When ordered InAs<sub>0.25</sub>Sb<sub>0.75</sub> [No. 115] is calculated with LDA, the E<sub>f</sub> is -0.12 eV atom⁻¹.

When Sc<sub>5</sub>Co<sub>2</sub>In<sub>4</sub> [No. 55] is calculated with PBE, the E<sub>f</sub> is -0.46 eV atom⁻¹.

When HfGe<sub>2</sub>SiO<sub>8</sub> [No. 25] is calculated with PBE+D3(BJ), the E<sub>f</sub> is -2.15 eV atom⁻¹.

We ran r2SCAN on AlB3N4 [Imm2] (remark: doubtful: it includes the strain energy of another functional's geometry) and found that its E<sub>f</sub> is -0.94 eV atom⁻¹.

We ran PBEsol on HfGeSi<sub>2</sub>O<sub>8</sub> [No. 35] and found that its E<sub>f</sub> is -2.65 eV atom⁻¹.

We ran PBE on BaMo<sub>2</sub>As<sub>2</sub> [No. 139] and found that its E<sub>f</sub> is -0.50 eV atom⁻¹.

When Al<sub>4</sub>NP<sub>2</sub>As [No. 160] is calculated with LDA (remark: doubtful: it includes the strain energy of another functional's geometry), the E<sub>f</sub> is -0.56 eV atom⁻¹.

When GeSb2S2Te2 [R3m] is calculated with LDA, the E<sub>f</sub> is -0.07 eV atom⁻¹.

When ordered Ge<sub>0.75</sub>Si<sub>0.25</sub> [No. 156] is calculated with r²SCAN+rVV10, the E<sub>f</sub> is 0.03 eV atom⁻¹.

We ran PBEsol on NaAgO [F-43m] and found that its E<sub>f</sub> is -0.49 eV atom⁻¹.

We ran PBEsol on ordered W<sub>0.5</sub>Mo<sub>0.5</sub>N [No. 38] (remark: doubtful: it includes the strain energy of another functional's geometry) and found that its E<sub>f</sub> is -0.44 eV atom⁻¹.

When ZnVCrO4 [Imma] is calculated with PBE+U, the E<sub>f</sub> is -2.31 eV atom⁻¹.